Formula  Space group  Method  V/N [A^3/atom]
Sc2C  #164  PBE  18.0